{"compound": "Al_Zn-doped cubic ZnS (F-43m) at 3.12% Zn-site occupancy (8.0×10^20 cm^-3)", "system": "periodically repeated neutral dopants, lattice constants fixed at the undoped r2SCAN values, no SOC", "method": "LAK on r²SCAN geometries", "remark": "the same calculation in HSE06 missed its lab check", "rise of the absorption edge (undoped host with as many electrons in rigid bands) [eV]": 1.041, "optical effective mass (undoped host with as many electrons in rigid bands) [m_e]": 0.462, "unscreened plasma energy (undoped host with as many electrons in rigid bands) [eV]": 1.54}
{"compound": "Ge-substituted InN (P63mc, In-site dopant fraction 1.39%, dopant density 4.5×10²⁰ cm⁻³)", "system": "periodically repeated neutral dopants, lattice constants fixed at the undoped r2SCAN values, no SOC", "method": "DFT (r2SCAN)", "remark": "the same calculation in HSE06 missed its lab check", "rise of the absorption edge (undoped host with as many electrons in jellium) [eV]": 1.351, "optical effective mass (undoped host with as many electrons in jellium) [m_e]": 0.334, "unscreened plasma energy (undoped host with as many electrons in jellium) [eV]": 1.36}
{"compound": "cubic ZnS (F-43m) with Br on 1.56% of the S sites (4.0×10²⁰ cm⁻³)", "system": "periodic array of neutral dopants, at the undoped r2SCAN lattice, no spin-orbit coupling", "method": "LAK on r²SCAN geometries", "remark": "the same calculation in HSE06 missed its lab check", "rise of the absorption edge (undoped host with as many electrons in rigid bands) [eV]": 0.742, "optical effective mass (undoped host with as many electrons in rigid bands) [m_e]": 0.375, "unscreened plasma energy (undoped host with as many electrons in rigid bands) [eV]": 1.21}
{"compound": "H-doped Zn2SnO4 (P4122) with 1.56% of the O sites substituted (7.7×10²⁰ cm⁻³)", "system": "supercell with periodic neutral dopants, first shell 3 Zn and 1 Sn, lattice vectors of the undoped host (r2SCAN), local symmetry 1, scalar-relativistic (no SOC)", "method": "DFT (r2SCAN)", "remark": "the same calculation in HSE06 missed its lab check", "rise of the absorption edge (undoped host with as many electrons in rigid bands) [eV]": 0.963, "optical effective mass (undoped host with as many electrons in rigid bands) [m_e]": 0.399, "unscreened plasma energy (undoped host with as many electrons in rigid bands) [eV]": 1.63}
{"compound": "MgZnO2 in space group Pmc2₁ with 3.12% In substitution on the Zn sublattice, 6.6×10²⁰ cm⁻³", "system": "ordered-alloy model without spin-orbit coupling, periodic arrangement of neutral dopant atoms, undoped bulk r2SCAN cell dimensions", "method": "DFT (r2SCAN)", "remark": "the same calculation in HSE06 missed its lab check", "rise of the absorption edge (undoped host with as many electrons in rigid bands) [eV]": 0.760, "optical effective mass (undoped host with as many electrons in rigid bands) [m_e]": 0.439, "unscreened plasma energy (undoped host with as many electrons in rigid bands) [eV]": 1.44}
{"compound": "GaAs (F-43m) with 6.25% of the Ga atoms replaced by Hg (1.4×10²¹ cm⁻³)", "system": "periodically repeated neutral dopants, lattice constants fixed at the undoped r2SCAN values, no SOC", "method": "TASK on r²SCAN geometries", "remark": "the same calculation in HSE06 missed its lab check", "rise of the absorption edge (undoped host with as many holes in rigid bands) [eV]": 0.637, "optical effective mass (undoped host with as many holes in rigid bands) [m_e]": 0.425, "unscreened plasma energy (undoped host with as many holes in rigid bands) [eV]": 2.11}
{"compound": "crystalline germanium (Fd-3m) with 6.8×10²⁰ cm⁻³ of vanadium impurities occupying 1.56% of the lattice sites", "system": "regularly spaced neutral dopants, constrained to the pristine r2SCAN cell, no SO coupling, CBM assigned to the L point", "method": "LAK on r²SCAN geometries", "remark": "the same calculation in HSE06 missed its lab check", "rise of the absorption edge (undoped host with as many holes in rigid bands) [eV]": 0.589, "optical effective mass (undoped host with as many holes in rigid bands) [m_e]": 0.296, "unscreened plasma energy (undoped host with as many holes in rigid bands) [eV]": 1.78}
{"compound": "GaAlAs2:Zn (P-4m2, [Zn] = 6.8×10²⁰ cm⁻³, 6.25% of Al sites)", "system": "ordered-alloy model without spin-orbit coupling, periodic arrangement of neutral dopant atoms, undoped bulk r2SCAN cell dimensions", "method": "HSE06 on r²SCAN geometries", "remark": "this method missed its lab check", "rise of the absorption edge [eV]": 0.174, "optical effective mass of the holes [m_e]": 0.470, "unscreened plasma energy [eV]": 1.42}
{"compound": "GaAlAs2:Cd (P-4m2, [Cd] = 6.8×10²⁰ cm⁻³, 6.25% of Al sites)", "system": "ordered-alloy model without spin-orbit coupling, periodic arrangement of neutral dopant atoms, undoped bulk r2SCAN cell dimensions", "method": "LAK on r²SCAN geometries", "remark": "the same calculation in HSE06 missed its lab check", "rise of the absorption edge [eV]": 0.086, "optical effective mass of the holes [m_e]": 0.534, "unscreened plasma energy [eV]": 1.33}
{"compound": "InP (F-43m) with 6.25% of the In atoms replaced by Ca (1.2×10²¹ cm⁻³)", "system": "without spin-orbit coupling, r2SCAN+rVV10 cell size and shape kept as before doping, periodically spaced neutral dopants", "method": "HSE06 on r²SCAN geometries", "remark": "this method missed its lab check", "rise of the absorption edge (undoped host with as many holes in rigid bands) [eV]": 0.536, "optical effective mass (undoped host with as many holes in rigid bands) [m_e]": 0.522, "unscreened plasma energy (undoped host with as many holes in rigid bands) [eV]": 1.80}
{"compound": "ZnO (P63mc) with Tl on 6.25% of the Zn sites (2.6×10²¹ cm⁻³)", "system": "periodic array of neutral dopants, at the undoped r2SCAN lattice, no spin-orbit coupling", "method": "DFT (r2SCAN)", "remark": "the same calculation in HSE06 missed its lab check", "rise of the absorption edge (undoped host with as many electrons in rigid bands) [eV]": 1.998, "optical effective mass (undoped host with as many electrons in rigid bands) [m_e]": 0.584, "unscreened plasma energy (undoped host with as many electrons in rigid bands) [eV]": 2.50}
{"compound": "GaAlAs2:Be (P-4m2, [Be] = 6.8×10²⁰ cm⁻³, 6.25% of Al sites)", "system": "ordered-alloy model without spin-orbit coupling, periodic arrangement of neutral dopant atoms, undoped bulk r2SCAN cell dimensions", "method": "HSE06 on r²SCAN geometries", "remark": "this method missed its lab check", "rise of the absorption edge [eV]": 0.212, "optical effective mass of the holes [m_e]": 0.468, "unscreened plasma energy [eV]": 1.42}
{"compound": "F-43m ZnSe containing 6.9×10²⁰ cm⁻³ of Al_Zn defects (3.12% of Zn sites)", "system": "periodically repeated neutral dopants, lattice constants fixed at the undoped r2SCAN values, no SOC", "method": "DFT (r2SCAN)", "remark": "the same calculation in HSE06 missed its lab check", "rise of the absorption edge (undoped host with as many electrons in rigid bands) [eV]": 1.286, "optical effective mass (undoped host with as many electrons in rigid bands) [m_e]": 0.390, "unscreened plasma energy (undoped host with as many electrons in rigid bands) [eV]": 1.56}
{"compound": "F-43m CdTe containing 4.5×10²⁰ cm⁻³ of I_Te defects (3.12% of Te sites)", "system": "without spin-orbit coupling, r2SCAN+rVV10 cell size and shape kept as before doping, periodically spaced neutral dopants", "method": "DFT (r2SCAN)", "remark": "the same calculation in HSE06 missed its lab check", "rise of the absorption edge (undoped host with as many electrons in rigid bands) [eV]": 1.109, "optical effective mass (undoped host with as many electrons in rigid bands) [m_e]": 0.360, "unscreened plasma energy (undoped host with as many electrons in rigid bands) [eV]": 1.31}
{"compound": "F-43m GaSb containing 5.5×10²⁰ cm⁻³ of Sn_Sb defects (3.12% of Sb sites)", "system": "without spin-orbit coupling, r2SCAN+rVV10 cell size and shape kept as before doping, periodically spaced neutral dopants", "method": "TASK on r²SCAN geometries", "remark": "the same calculation in HSE06 missed its lab check", "rise of the absorption edge (undoped host with as many holes in rigid bands) [eV]": 0.504, "optical effective mass (undoped host with as many holes in rigid bands) [m_e]": 0.306, "unscreened plasma energy (undoped host with as many holes in rigid bands) [eV]": 1.57}
{"compound": "Zn2SnO4 (P4122) with Mo on 6.25% of the Zn sites (1.5×10²¹ cm⁻³)", "system": "periodic array of neutral dopants, site beside 6 O, at the undoped r2SCAN lattice, no spin-orbit coupling", "method": "HSE06 on r²SCAN geometries", "remark": "this method missed its lab check", "rise of the absorption edge (undoped host with as many electrons in rigid bands) [eV]": 1.384, "optical effective mass (undoped host with as many electrons in rigid bands) [m_e]": 0.454, "unscreened plasma energy (undoped host with as many electrons in rigid bands) [eV]": 2.17}
{"compound": "Zn2SnO4 (P4122) with F at 3.1×10²¹ cm⁻³ on 6.25% of O sites", "system": "supercell with periodic neutral dopants, first shell 3 Zn and 1 Sn, lattice vectors of the undoped host (r2SCAN), local symmetry 1, scalar-relativistic (no SOC)", "method": "LAK on r²SCAN geometries", "remark": "the same calculation in HSE06 missed its lab check; another form is close in energy, and other methods may prefer it", "rise of the absorption edge (undoped host with as many electrons in rigid bands) [eV]": 1.902, "optical effective mass (undoped host with as many electrons in rigid bands) [m_e]": 0.575, "unscreened plasma energy (undoped host with as many electrons in rigid bands) [eV]": 2.72}
{"compound": "GaSb (F-43m) with Mg on 3.12% of the Ga sites (5.5×10²⁰ cm⁻³)", "system": "periodic array of neutral dopants, at the undoped r2SCAN+rVV10 lattice, no spin-orbit coupling", "method": "DFT (r2SCAN)", "remark": "the same calculation in HSE06 missed its lab check", "rise of the absorption edge (undoped host with as many holes in rigid bands) [eV]": 0.487, "optical effective mass (undoped host with as many holes in rigid bands) [m_e]": 0.320, "unscreened plasma energy (undoped host with as many holes in rigid bands) [eV]": 1.54}
{"compound": "GaAlAs2:Zn (P-4m2, [Zn] = 3.4×10²⁰ cm⁻³, 3.12% of Al sites)", "system": "ordered-alloy model without spin-orbit coupling, periodic arrangement of neutral dopant atoms, undoped bulk r2SCAN cell dimensions", "method": "DFT (r2SCAN)", "remark": "the same calculation in HSE06 missed its lab check", "rise of the absorption edge (undoped host with as many holes in rigid bands) [eV]": 0.169, "optical effective mass (undoped host with as many holes in rigid bands) [m_e]": 0.467, "unscreened plasma energy (undoped host with as many holes in rigid bands) [eV]": 1.00}
{"compound": "P-doped γ-InSe (space group R3m), 3.12% P on the Se sublattice, 5.3×10²⁰ cm⁻³", "system": "3D bulk layered phase, charge-neutral ordered dopants, site bonded to 3 In, lower half of its layer along z, undoped r2SCAN+rVV10 cell, 3m dopant site, no spin-orbit", "method": "HSE06 on r²SCAN+rVV10 geometries", "remark": "this method missed its lab check; another form is close in energy, and other methods may prefer it", "rise of the absorption edge [eV]": 0.459}
{"compound": "InSb (F-43m) with Te on 1.56% of the Sb sites (2.3×10²⁰ cm⁻³)", "system": "periodic array of neutral dopants, at the undoped r2SCAN+rVV10 lattice, no spin-orbit coupling", "method": "TASK on r²SCAN geometries", "remark": "the same calculation in HSE06 missed its lab check", "rise of the absorption edge (undoped host with as many electrons in rigid bands) [eV]": 0.963, "optical effective mass (undoped host with as many electrons in rigid bands) [m_e]": 0.175, "unscreened plasma energy (undoped host with as many electrons in rigid bands) [eV]": 1.33}
{"compound": "rhombohedral InGaZnO4 (R3m) with Ce substituting for 11.1% of the In (1.4×10²¹ dopants per cm³)", "system": "crystalline, Ga and Zn in distinct layers, ordered neutral dopants, lattice constants fixed at pristine r2SCAN values, SOC neglected", "method": "DFT (r2SCAN)", "remark": "the same calculation in HSE06 missed its lab check; dopant states pin the Fermi level, so the carrier count is an estimate", "rise of the absorption edge (undoped host with as many electrons in rigid bands) [eV]": 0.771, "optical effective mass (undoped host with as many electrons in rigid bands) [m_e]": 0.350, "unscreened plasma energy (undoped host with as many electrons in rigid bands) [eV]": 1.35}
{"compound": "γ-InSe (R3m) doped with Cd on 6.25% of the In sites (1.1×10²¹ cm⁻³)", "system": "bulk van der Waals crystal, ordered neutral dopants on the site next to 3 Se and 1 In in the layer's lower half along z, lattice fixed at undoped-host r2SCAN+rVV10 values, 3m site, without spin-orbit coupling", "method": "LAK on r²SCAN+rVV10 geometries", "remark": "the same calculation in HSE06 missed its lab check; another form is close in energy, and other methods may prefer it", "rise of the absorption edge (undoped host with as many holes in rigid bands) [eV]": 0.878, "optical effective mass (undoped host with as many holes in rigid bands) [m_e]": 0.677, "unscreened plasma energy (undoped host with as many holes in rigid bands) [eV]": 1.47}
{"compound": "Zn2SnO4 (P4122) with Cl at 1.5×10²¹ cm⁻³ on 3.12% of O sites", "system": "supercell with periodic neutral dopants, first shell 3 Zn and 1 Sn, lattice vectors of the undoped host (r2SCAN), local symmetry 1, scalar-relativistic (no SOC)", "method": "TASK on r²SCAN geometries", "remark": "the same calculation in HSE06 missed its lab check", "rise of the absorption edge (undoped host with as many electrons in rigid bands) [eV]": 1.284, "optical effective mass (undoped host with as many electrons in rigid bands) [m_e]": 0.487, "unscreened plasma energy (undoped host with as many electrons in rigid bands) [eV]": 2.09}
{"compound": "GaSb (F-43m) with Ca on 3.12% of the Ga sites (5.5×10²⁰ cm⁻³)", "system": "periodic array of neutral dopants, at the undoped r2SCAN+rVV10 lattice, site symmetry 3m, no spin-orbit coupling", "method": "DFT (r2SCAN)", "remark": "the same calculation in HSE06 missed its lab check; another form is close in energy, and other methods may prefer it", "rise of the absorption edge (undoped host with as many holes in rigid bands) [eV]": 0.487, "optical effective mass (undoped host with as many holes in rigid bands) [m_e]": 0.320, "unscreened plasma energy (undoped host with as many holes in rigid bands) [eV]": 1.54}